## Zr$_2$S (space group P6$_3$/mmc)
mBEEF results
DOS near E$_F$ (about ±0.2 eV): 0.390 states/eV per atom